First-principles data

Q: What does DFT-r2SCAN give for a (100)-oriented surface of α-SrCN2?
A: The E_vac − E_VBM is 4.85 eV.

Q: What does r²SCAN+rVV10 give for a (0001)-oriented surface of Na2SrMg2Ge2 (R-3m)?
A: The E_vac − E_VBM is 2.18 eV.